According to HSE06, a vacancy of Ga next to a vacancy of N in wurtzite GaN (P63mc) (charge +3, spin 3/2, about Cs symmetry, nucleus: Ga with 4 N at 1.93 to 1.94 Å, 1.94 Å from the atom with the most spin, mean of 2 alike, the lower in isotropic coupling's size of 2 such) (remark: a state with opposed spins is lower; the ground state is unsure; the sign means little, as η is near 1) has a quadrupole coupling eQVzz/h of ⁶⁹Ga of -9.24 MHz and a field-gradient asymmetry η of 0.93.